Simulation summary

When the reaction PtCl2(CO)* → PtCl2* + CO* on Si-terminated PtSi(011) (axes b < a < c) is calculated with rev-vdW-DF2 (remark: this method missed its lab check), the transition-state energy relative to the adsorbed reactant is 1.24 eV.
When the reaction Al(N(CH3)2)Cl* → Al(N(CH3)2)* + Cl* on Al-terminated θ-CuAl2(001) is calculated with r²SCAN+rVV10//rev-vdW-DF2 (remark: the same calculation in rev-vdW-DF2 missed its lab check; the surface itself rearranges), the transition-state energy relative to the adsorbed reactant is 0.82 eV.
We ran r²SCAN+rVV10//rev-vdW-DF2 on decomposition of adsorbed Al(CH3)F to adsorbed AlF and adsorbed CH3 on Al/Rh-terminated RhAl(110) (remark: the same calculation in rev-vdW-DF2 missed its lab check) and found that its transition-state energy relative to the adsorbed reactant is 0.70 eV.
When the dissociation of adsorbed Si3H8 into adsorbed SiH3SiHSiH3 and H on Ni/Si-terminated NiSi(111) at a preadsorbed Si coverage of 2.6 nm⁻² (cell cross-section 1.16 nm^2) is calculated with optB88-vdW//rev-vdW-DF2 (remark: the same calculation in rev-vdW-DF2 missed its lab check on clean surfaces' barriers), the transition-state energy relative to the adsorbed reactant is 0.28 eV, the reverse activation barrier from the separately adsorbed products is 1.09 eV and the ETS relative to the gas-phase reactant is -0.35 eV.
We ran r²SCAN+rVV10//rev-vdW-DF2 on the reaction BHN(CH3)2* → N(CH3)2* + BH* on Mo(321) (remark: the same calculation in rev-vdW-DF2 missed its lab check) and found that its transition-state energy relative to the adsorbed reactant is 0.91 eV.
When scission of surface-bound RhCl(CO) into surface-bound RhCl and CO on Rh(111) is calculated with r²SCAN+rVV10//rev-vdW-DF2 (remark: the same calculation in rev-vdW-DF2 missed its lab check; an earlier saddle may be higher; the slab's lower magnetic state isn't used), the transition-state energy relative to the adsorbed reactant is 0.51 eV.
We ran optB88-vdW//rev-vdW-DF2 on SiCl3N(CH3)2(ads) → N(CH3)2(ads) + SiCl3(ads) on TaSi2(10-12) with Si termination (remark: the same calculation in rev-vdW-DF2 missed its lab check) and found that its transition-state energy relative to the adsorbed reactant is 1.26 eV and its ETS relative to the gas-phase reactant is 0.41 eV.
When loss of one H atom from adsorbed CH3OH to the surface, forming CH3O* and H*, on Si-terminated TiSi2 (C54) (111) is calculated with rev-vdW-DF2 (remark: this method missed its lab check), the transition-state energy relative to the adsorbed reactant is 0.44 eV and the ETS relative to the gas-phase reactant is -0.04 eV.
We ran optB88-vdW//rev-vdW-DF2 on detachment of NH2 from surface-bound Hf(NH2), with both NH2 and Hf staying adsorbed, on Hf/N-terminated HfN(100) (remark: the same calculation in rev-vdW-DF2 missed its lab check; the program warned about an electronic state) and found that its transition-state energy relative to the adsorbed reactant is 1.16 eV.
We ran RPBE//rev-vdW-DF2 on CH3CCH(ads) → CH3CC(ads) + H(ads) on Al3Sc(111) with mixed Al/Sc termination and found that its transition-state energy relative to the adsorbed reactant is 1.45 eV and its ETS relative to the gas-phase reactant is 0.02 eV.
When the surface reaction SiHCl2_ads → SiHCl_ads + Cl_ads on single-crystal Ir(111) is calculated with r²SCAN+rVV10//rev-vdW-DF2 (remark: the same calculation in rev-vdW-DF2 missed its lab check), the transition-state energy relative to the adsorbed reactant is 0.23 eV.
We ran optB88-vdW//rev-vdW-DF2 on the reaction CCHCH(O)CC* → CCCHO* + CHC* on Ru(10-15) (remark: the same calculation in rev-vdW-DF2 missed its lab check) and found that its transition-state energy relative to the adsorbed reactant is 0.92 eV.
We ran optB88-vdW//rev-vdW-DF2 on cyclo[CH(SiI2)CHCHCHCH]* to cyclo[CH(SiI)CHCHCHCH]* + I* over Ru/Si-terminated CsCl-type RuSi(110) (remark: the same calculation in rev-vdW-DF2 missed its lab check) and found that its transition-state energy relative to the adsorbed reactant is 0.25 eV.
We ran rev-vdW-DF2 on the reaction Ti(N(CH3)2)(NH3)(Cp)* → Ti(N(CH3)2)(NH2)(Cp)* + H* on N/Ti-terminated TiN(100) (remark: this method missed its lab check) and found that its transition-state energy relative to the adsorbed reactant is 0.29 eV.
We ran RPBE//rev-vdW-DF2 on Cl atom transfer from adsorbed SiClN(CH3)2 to the Si-terminated (112) surface of tetragonal WSi2, leaving SiN(CH3)2* and found that its transition-state energy relative to the adsorbed reactant is 0.40 eV.
When the reaction cyclo[C(CH2CH3)CH2CH2CH2CH]* → cyclo[C(CH2CH3)CH2CH2CHCH]* + H* on Al/Ni-terminated NiAl(110) is calculated with optB88-vdW//rev-vdW-DF2 (remark: the same calculation in rev-vdW-DF2 missed its lab check), the transition-state energy relative to the adsorbed reactant is 1.24 eV and the ETS relative to the gas-phase reactant is 0.43 eV.
When AlH2F(ads) → AlH2(ads) + F(ads) on IrAl(110) with mixed Al/Ir termination is calculated with RPBE//rev-vdW-DF2 (remark: a bond is so stretched that an adsorbate may be little more than its pieces; the saddle has no imaginary mode on a rigid slab), the transition-state energy relative to the adsorbed reactant is 1.70 eV.
We ran optB88-vdW//rev-vdW-DF2 on the surface reaction cyclo[C(CH3)CH2CH2CH2CH](ads) → cyclo[C(CH3)CH2CH2CHCH](ads) + H(ads) on Pt(111) (remark: the same calculation in rev-vdW-DF2 missed its lab check) and found that its transition-state energy relative to the adsorbed reactant is 0.80 eV and its ETS relative to the gas-phase reactant is -0.80 eV.
When splitting of chemisorbed HCHO into adsorbed HCO and a hydrogen adatom on Si-terminated NbSi2(10-12) is calculated with RPBE//rev-vdW-DF2 (remark: the surface itself rearranges), the transition-state energy relative to the adsorbed reactant is 1.13 eV and the ETS relative to the gas-phase reactant is 0.03 eV.
We ran rev-vdW-DF2 on splitting of chemisorbed HCO into adsorbed CO and a hydrogen adatom on Al-terminated Al3Ti(110) (remark: this method missed its lab check) and found that its transition-state energy relative to the adsorbed reactant is 0.55 eV.
We ran optB88-vdW//rev-vdW-DF2 on the surface reaction CHCCHO_ads → CHCCO_ads + H_ads on single-crystal Cu(111) (remark: the same calculation in rev-vdW-DF2 missed its lab check) and found that its transition-state energy relative to the adsorbed reactant is 1.20 eV and its ETS relative to the gas-phase reactant is -0.47 eV.
We ran rev-vdW-DF2 on C2H5(ads) → CH3CH(ads) + H(ads) on hexagonal MoSi2(10-11) (Si termination) (remark: this method missed its lab check) and found that its transition-state energy relative to the adsorbed reactant is 0.77 eV.
When the decomposition of adsorbed CHNH to adsorbed CNH and adsorbed H on silicon-terminated HfSi(210) (indexed with b < c < a) is calculated with optB88-vdW//rev-vdW-DF2 (remark: the same calculation in rev-vdW-DF2 missed its lab check), the transition-state energy relative to the adsorbed reactant is 0.90 eV.
When CH3CH2CH* ⟶ CH3CH2C* + H* at the Al-terminated (110) facet of γ-phase TiAl is calculated with RPBE//rev-vdW-DF2, the transition-state energy relative to the adsorbed reactant is 0.49 eV.